Calculated properties

compound & symmetry & system & functional & remark & result \\
\hline
Sn$_3$TiSSe$_7$ & P3m1 & Fe$_\text{Ti}$ center, 1 out of 4 & r2SCAN+rVV10 & doubtful: the moment doesn't fit the electron count, so bands are partly filled on this k-mesh & net spin magnetisation per cell 4.117 μ_B; largest atomic spin magnetic moment 3.540 μ_B \\
Fe3PtPd2 & Pmmm & (110) surface, 4.3 Å film & PBEsol+DMFT & - & highest long-lived on-site d-electron moment in the paramagnetic (PM) phase 2.842 μ_B; largest instantaneous d-shell moment m$_{inst}$ 2.970 μ_B \\
NbAu$_4$Ag intermetallic & P4/mmm & V$_\text{Au}^{×}$ center (next to 8 Au and 4 Nb), supercell size: 24 atoms, reference: pure elements & r2SCAN meta-GGA & - & defect formation enthalpy ΔH$_f$ 1.58 eV \\
LaSc$_2$Ni intermetallic & P4/mmm & (110) face, t$_{film}$ = 11.4 Å & GGA-PBEsol & - & surface energy 1.11 J/m² \\
InAl3B2As6 & P1 & Hg substituting for B (site 1 of 2), 1 in 4 & MS1 & doubtful: it includes the strain energy of another functional's geometry & substitutional energy -0.85 eV \\
InZnVF6 & P312 & (11-20) surface, 10.7 Å film & PBEsol+U & - & electron affinity χ 4.11 eV \\
Nb$_3$Ru intermetallic & Pm-3n & - & r2SCAN meta-GGA & - & cell length a 5.142 Å \\
Yb$_3$Co intermetallic & Pnma & (100) face, t$_{film}$ = 7.1 Å & HSE06 hybrid DFT & doubtful: it includes the strain energy of another functional's geometry & surface energy 0.55 J/m² \\
pilsenite (Bi$_4$Te$_3$) & - & (11-20) face, t$_{film}$ = 11.2 Å & GGA-PBEsol & - & computed energy gap 0.00 eV \\
tin lead mercury selenide (Sn$_2$Pb$_2$HgSe$_5$) & Cm & - & r2SCAN meta-GGA & doubtful: the cells may differ in a second way, such as a distortion that only some of them made, so their differences needn't come from the stated change & ⟨d$_{NN}$⟩ 2.873 Å; cell length a 14.23 Å; conventional unit cell angle β 117.1 °; average distance d$_{avg}$ from Sn to the 6 nearest atoms 3.024 Å \\
Zr$_2$CoNi intermetallic & P2$_1$/m & (010) face, t$_{film}$ = 8.0 Å & r2SCAN meta-GGA & - & work function φ 3.97 eV \\
hafnium niobium antimonide (HfNb$_2$Sb) & Cmcm & (001) face, t$_{film}$ = 7.1 Å & HLE17 & - & work function φ 4.27 eV \\
NaICl2 & P63/mmc & (10-10) surface, 11.4 Å film & vdW-DF3-opt2 & doubtful: it includes the strain energy of another functional's geometry & surface energy 0.16 J/m² \\
AlLiSi$_2$O$_6$ & C222 & Hg$_\text{Al}$ center, 1 out of 4 & optB88-vdW & doubtful: it includes the strain energy of another functional's geometry & substitutional energy 8.98 eV \\
La$_2$Ir intermetallic & P-3m1 & H$_\text{i}^{×}$ center, 27-atom simulation cell, La-rich chemical potentials & GGA-PBEsol & - & defect formation enthalpy ΔH$_f$ -0.68 eV \\
HBiSe$_2$O$_6$ & Cmc2$_1$ & free-standing 2D crystal, 2 layers thick & rVV10 & - & z$_{max}$ − z$_{min}$ of the atomic positions 14.63 Å; average interlayer spacing 8.780 Å \\